Computed values

Q: What does r2SCAN+rVV10 give for perovskite-phase SrTiO₃ ((110) film at -1% biaxial strain, space group Imm2) (remark: not checked against measurements)?
A: The mean bond distance around Sr is 2.724 Å, the shortest Sr–ligand distance is 2.588 Å, the effective number of nearest neighbors around Sr is 11.5, the largest Sr displacement magnitude u_max from ideal positions is 0.02 Å, the mean bond distance around Ti is 1.944 Å and the shortest Ti–ligand distance is 1.931 Å.

Task: estimate the r2SCAN+rVV10 result for a SrTiO₃-based perovskite alloy with 1 La on the Sr sublattice and 1 Al on the Ti sublattice per 4 formula units (most stable candidate in the search, +2% biaxially strained (001) layer with P1 symmetry) (remark: not checked against measurements; for one orientation of the dopants).
Answer: mean bond distance around Sr 2.741 Å, shortest Sr–ligand distance 2.590 Å, effective number of nearest neighbors around Sr 11.3, largest Sr displacement magnitude u_max from ideal positions 0.07 Å, mean bond distance around La 2.679 Å and shortest La–ligand distance 2.533 Å